Formula, Space group, Case, Method, Remark, Result
CuHg2InTe4, I-42m, -, DFT-HSE06, -, formation energy from the elements -0.4 eV atom⁻¹
BiLiTe2, "Fdd2, no. 43", -, r²SCAN+rVV10, without LO-TO splitting, highest optical phonon frequency at Γ 176 1/cm
BiZn2Sb3, "P41, no. 76", temperature: 300, DFT-r2SCAN, -, r2SCAN BTE lattice thermal conductivity along c at 300 K 3.59 W/m-K
Ni3Pt3Rh4Ir2O18, Pbam, -, r²SCAN+U, -, atomic volume 11 Å³/atom